According to r2SCAN meta-GGA, Sc$_{4}$NiSi$_{8}$ (Pmm2, no. 25) has a shear modulus of elasticity of 77.2 GPa, an elastic modulus of 184 GPa, a Poisson coefficient of 0.19, a crystallographic density D$_{x}$ of 3.64 g/cm^3, a bulk modulus of 96.2 GPa and a universal anisotropy index A^U of 0.38.
As measured, Bi2TeSe2 (skippenite, R-3m) has a density of 7.94 g/cm³ (calculated from X-ray cell). According to r²SCAN+rVV10, Bi2TeSe2 (R3m) has a shear modulus of elasticity of 19.7 GPa, an elastic modulus of 49.2 GPa, a Poisson coefficient of 0.25, a crystallographic density D$_{x}$ of 7.55 g/cm^3, a bulk modulus of 29.4 GPa and a universal anisotropy index A^U of 1.6.
At the r2SCAN meta-GGA level, LaVSe3 (Pnma) shows a shear modulus of elasticity of 44.1 GPa, an elastic modulus of 111 GPa, a Poisson coefficient of 0.26, a crystallographic density D$_{x}$ of 6.22 g/cm^3, a bulk modulus of 76.0 GPa and a universal anisotropy index A^U of 0.14.
At the r²SCAN+rVV10 level, CaSn$_{3}$Se$_{4}$ (Pm, no. 6) shows a shear modulus of elasticity of 21.0 GPa, an elastic modulus of 53.6 GPa, a Poisson coefficient of 0.27, a crystallographic density D$_{x}$ of 5.50 g/cm^3, a bulk modulus of 38.5 GPa and a universal anisotropy index A^U of 2.2.
According to r2SCAN meta-GGA, Ta$_{5}$Nb$_{2}$Pt (C2/m, no. 12) has a shear modulus of elasticity of 69.0 GPa, an elastic modulus of 186 GPa, a Poisson coefficient of 0.35, a crystallographic density D$_{x}$ of 15.2 g/cm^3, a bulk modulus of 207 GPa and a universal anisotropy index A^U of 0.11.
At the r²SCAN+rVV10 level, La$_{2}$SiP (Cmcm, no. 63) shows a shear modulus of elasticity of 40.9 GPa, an elastic modulus of 103 GPa, a Poisson coefficient of 0.26, a crystallographic density D$_{x}$ of 5.16 g/cm^3, a bulk modulus of 71.9 GPa and a universal anisotropy index A^U of 0.86.
According to r2SCAN meta-GGA, MgTiPd6 (P4/mmm) has a shear modulus of elasticity of 61.0 GPa, an elastic modulus of 163 GPa, a Poisson coefficient of 0.33, a crystallographic density D$_{x}$ of 9.85 g/cm^3, a bulk modulus of 164 GPa and a universal anisotropy index A^U of 1.4.
According to r2SCAN meta-GGA, Sc$_{6}$BiAs$_{2}$P$_{3}$ (C2/m, no. 12) has a shear modulus of elasticity of 57.0 GPa, an elastic modulus of 141 GPa, a Poisson coefficient of 0.24, a crystallographic density D$_{x}$ of 4.84 g/cm^3, a bulk modulus of 90.7 GPa and a universal anisotropy index A^U of 0.46.
At the r2SCAN meta-GGA level, NbNiGe$_{2}$ (P4/nmm, no. 129) shows a shear modulus of elasticity of 101 GPa, an elastic modulus of 251 GPa, a Poisson coefficient of 0.24, a crystallographic density D$_{x}$ of 8.31 g/cm^3, a bulk modulus of 164 GPa and a universal anisotropy index A^U of 0.26.
According to r²SCAN+rVV10, SrCuInTe3 (P21/m) has a shear modulus of elasticity of 21.3 GPa, an elastic modulus of 54.3 GPa, a Poisson coefficient of 0.27, a crystallographic density D$_{x}$ of 6.04 g/cm^3, a bulk modulus of 39.2 GPa and a universal anisotropy index A^U of 0.44.
According to r²SCAN+rVV10, La6AuSe5 (C2/m) has a shear modulus of elasticity of 33.5 GPa, an elastic modulus of 86.9 GPa, a Poisson coefficient of 0.30, a crystallographic density D$_{x}$ of 6.92 g/cm^3, a bulk modulus of 71.4 GPa and a universal anisotropy index A^U of 1.7.
At the r2SCAN meta-GGA level, Hf3PdZn2 (P4mm) shows a shear modulus of elasticity of 59.7 GPa, an elastic modulus of 155 GPa, a Poisson coefficient of 0.30, a crystallographic density D$_{x}$ of 11.9 g/cm^3, a bulk modulus of 132 GPa and a universal anisotropy index A^U of 1.1.